Calculations on Al(CH3)2Cl* on Al-terminated RuAl(100) precovered by CH3* at 6.5 nm⁻² (1.07 nm² of surface per periodic cell) with r2SCAN+rVV10//rev-vdW-DF2 (remark: a rough estimate, and no saddle) yield an energy cost of forcing the molecule through the layer, with respect to the gas of 0.29 eV.
Calculations on the reaction Ir(CH2CHCHCH2)(Cp)* + O* → Ir(Cp)* + CH2CHCH(CH2)O* on Ir(100) with RPBE//rev-vdW-DF2 (remark: this method puts whole depositions too far uphill) yield a reaction energy E_rxn, non-interacting separate adsorbates of -3.31 eV.
Calculations on gaseous S(OtBu)2 (name: bis(tert-butoxo)sulfur) with binary-encounter-Bethe (BEB) theory on G0W0 levels//ωB97X-D3(BJ) (remark: not checked against measurements) yield an electron energy at the peak of the ionisation cross section of 75 eV.
With r2SCAN, we obtain for an O atom (bonded to 2 In and 1 Ga; 2.84 Å from the defect) at an O vacancy (charge 0; the missing O was bonded to 2 In and 2 Ga; nearest metals Ga at 1.7 Å, In at 2.3 Å, Ga at 2.4 Å, In at 2.5 Å and Ga at 3.5 Å) in In-Ga-O in the amorphous phase (In:Ga at. ratio 3:1) (remark: such values missed their lab check; a learned potential made the glass; the structure isn't a minimum in HSE06; it may ionize in a larger cell) a nuclear quadrupole coupling constant C_Q of ¹⁷O of 5.66 MHz and a quadrupole asymmetry parameter η of 0.32.
With PBEsol ΔSCF on r2SCAN+rVV10 geometries, we obtain for a C atom (bonded to 4 F) of intact adsorbed CF4 on clean m-ZrO2(-111) (surface coverage 0.75 nm⁻²) (remark: not checked against measurements; less sure, as electrons probably drifted into a level that the hole pulls down) a ΔBE(C 1s) vs. gas-phase CF4 (reference C bonded to 4 F) of -0.57 eV.
With HSE06, we obtain for a W atom occupying an In lattice site next to a vacant Ga site in InGaZnO4 (P2/m) (Ga and Zn ordered in rows, charge -1, spin 1/2, on the In site with 6 O at a mean 2.19 Å, about C1 symmetry, nucleus: O with 1 W at 2.00 Å, 1 Ga at 2.09 Å and 2 In at 2.27 to 2.31 Å, 2.0 Å from the atom with the most spin) (remark: sensitive to the k-mesh) an oxygen-17 hyperfine interaction tensor eigenvalue closest to zero of 5.54 MHz, a ¹⁷O principal hyperfine coupling constant (middle by magnitude) of 6.00 MHz, a ¹⁷O A-tensor eigenvalue of largest magnitude of -11.7 MHz and a core contribution to the ¹⁷O Fermi contact term of 2.27 MHz.
With HSE06 + transition-state theory with a kT/h prefactor, we obtain for the •Ga≡N3 defect near the interface of SiO2 on polar-face Al0.25Ga0.75N (0.6 Å into the Al0.25Ga0.75N from interface 1, the metal face, (0001), of Al0.25Ga0.75N against SiO2, total charge 0, reaction: among the atoms of Ga• + NH3, a step that breaks N-H and forms Ga-H) (remark: one path at one site in one model; a more direct path may be much lower; not checked against measurements) a log10 of the ZPE-corrected forward rate constant in s⁻¹ at 125 °C of -3.5 and a log10 of the ZPE-corrected forward rate constant in s⁻¹ at 400 °C of 3.4.
Calculations on a Si atom occupying a Hf lattice site next to H at an interstitial site in HfZrO4 (Pc) (polar orthorhombic phase, Hf and Zr in alternate (001) planes, charge 0, spin 1/2, about C1 symmetry, nucleus: O with 1 Si at 1.64 Å, 1 Hf at 2.21 Å and 1 Zr at 2.22 Å, 1.64 Å from the atom with the most spin) with r2SCAN on HSE06 geometries (remark: this charge is never the stable one; the sign means little, as η is near 1) yield a ¹⁷O CQ of -2.77 MHz.
With PBEsol on HSE06 geometries, we obtain for a N atom occupying an O lattice site next to a Zn atom occupying an In lattice site in cubic In2O3 (charge +3, spin 1/2, on the In site with 6 O at a mean 2.19 Å, about C1 symmetry, nucleus: In with 6 O at 2.12 to 2.31 Å, 3.39 Å from the atom with the most spin) (remark: the isotropic part lacks core polarization) a ¹¹⁵In isotropic hyperfine constant of 92.4 MHz and a ¹¹⁵In anisotropic HF coupling A_aniso (A∥ = A_iso + 2A_aniso) of 5.64 MHz.
Calculations on one N2 molecule in As2Se3 (amorphous) (lowest-energy interstitial site of one cell, centre 2.84 Å from the nearest pristine host atom, shortest contact with the host N···Se 3.15 Å) with rev-vdW-DF2 on r2SCAN+rVV10 geometries (remark: not checked against measurements; a learned potential made the glass) yield an E(host + dissolved gas) − E(host) − E(free gas) of -0.03 eV.
Calculations on the gas-phase protolysis WHCp2Cl + HCl → WCp2Cl2 + H2 with ωB97X-D3(BJ) yield an entropy of activation at 298 K and 1 bar (singlet pathway, from separated reactants) of -134.3 J/(mol K) and a zero-point energy correction to the activation enthalpy from separated reactants (singlet pathway) of 0.7 kJ mol⁻¹.
Calculations on the intermediate in the aqueous cleavage of the Si-O bond of Si(OH)2-O in the ring Si(OH)2O(SiH2O)4 (a cluster model of SiO2) by H2F3⁻ (3 further explicit waters, etchant at 1 mol/L, associative path; at this point: adduct) with B3LYP-D4/C-PCM yield a Si–O distance to the leaving group of 1.716 Å, a Si–F bond distance (new bond) of 1.812 Å and an angle subtended at the central atom by the added group and the leaving group of 178 degrees.
Calculations on Cr at an interstitial site in RhSi (Pnma) with optB86b-vdW on r2SCAN geometries (remark: not checked against measurements) yield a dissolution energy of Cr, referenced to bulk Cr of 3.13 eV.
Calculations on the bcc Mo(001) / 6.7 N atoms per nm² / bcc Mo(001) junction (listed from the bottom up, close-packed rows parallel) with r2SCAN (remark: an idealized interface; a lower electronic state may exist) yield a mean net Bader charge on interlayer N of -1.54 e and a min. N-Mo interatomic distance, d_min of 1.97 Å.
With LAK on r2SCAN geometries, we obtain for a Zn atom (bonded to 4 O; 2.38 Å from the defect) at interstitial H (charge +1; as a hydroxyl; nearest metals Zn at 2.4 Å, Zn at 2.5 Å, Zn at 2.7 Å, In at 2.8 Å and Zn at 3.0 Å) in amorphous In-Zn oxide (In:Zn = 1:3) (remark: such values missed their lab check; a learned potential made the glass) an electric quadrupole interaction constant C_Q(⁶⁷Zn) of 12.1 MHz.
Calculations on the surface reaction SiH4* → SiH3* + H* over PtSi(011), Si-terminated, axes b < a < c, with a preadsorbed Pt density of 17.7 per nm² (1.58 nm² of surface per periodic cell) with optB88-vdW//rev-vdW-DF2 (remark: the same calculation in rev-vdW-DF2 missed its lab check on clean surfaces' barriers; a bond is so stretched that an adsorbate may be little more than its pieces; the saddle has no imaginary mode on a rigid slab) yield a reverse barrier height, Eb,rev, from products at infinite separation on the surface of 1.83 eV.